Computed values

## Ta4GaC3 in P63/mmc, interstitial Al
DFT-r2SCAN results
remark: with one Ga atom pushed out of its site
single-Al insertion potential: -0.73 V
lattice volume expansion due to a single aluminum interstitial: 11.9 Å3

## GdCa2O3 in P-3m1, Al_i
DFT-r2SCAN results
single-Al insertion potential: -1.34 V
lattice volume expansion due to a single aluminum interstitial: 137.5 Å3
change in total magnetization of the cell upon insertion of one Al atom: 0.99 μB

## Zn3Mo3N in Fd-3m, Al_i
DFT-r2SCAN results
remark: with one Zn atom pushed out of its site
single-Al insertion potential: -1.26 V
lattice volume expansion due to a single aluminum interstitial: 19.2 Å3

## BaMg6Ge2 in P4/mmm, interstitial Al
DFT-r2SCAN results
single-Al insertion potential: -0.67 V
lattice volume expansion due to a single aluminum interstitial: 28.1 Å3
change in total magnetization of the cell upon insertion of one Al atom: 0.00 μB

## PbO2 in Pnma, Al_i
DFT-r2SCAN results
single-Al insertion potential: 2.26 V
lattice volume expansion due to a single aluminum interstitial: 45.1 Å3
change in total magnetization of the cell upon insertion of one Al atom: 0.00 μB

## ZnHg2Se3 in Cc, Al_i
r²SCAN+rVV10 results
single-Al insertion potential: -0.14 V
lattice volume expansion due to a single aluminum interstitial: 23.9 Å3
change in total magnetization of the cell upon insertion of one Al atom: 0.00 μB